Calculated properties

LaZr2Si [Cmcm] by HSE06 => formation energy -0.47 eV/atom
α-B6O by PBEsol => formation energy -0.72 eV/atom
Au2Pd3NiIn2 [No. 38] by MACE-MPA-0 (machine-learned potential) => formation energy -0.27 eV/atom
BaVS2H [No. 123] by PBEsol => formation energy -1.11 eV/atom
KInI3 [No. 148] by PBEsol => formation energy -1.03 eV/atom
La2Pt3Hg3 [No. 38] by LDA => formation energy -0.67 eV/atom
TiMn4Mo [F-43m] by RPA@r2SCAN => formation energy -0.13 eV/atom
HfV2SnS8 [P2/m], spins ferromagnetic by rVV10 => formation energy -0.96 eV/atom
Fe2Pt3Pd2 [No. 12] by HSE06 => formation energy -0.31 eV/atom
InBi2Te4 [No. 160], R3m order with 10% unlike pairs by PET-OMat-S (machine-learned potential) (remark: doubtful: it includes the strain energy of another functional's geometry) => formation energy -0.22 eV/atom
Mg2Cd2SSe2Te [Amm2] by HSE06 (remark: doubtful: it includes the strain energy of another functional's geometry) => formation energy -1.00 eV/atom
Al8Sb7As [Fmm2] by PBEsol => formation energy -0.14 eV/atom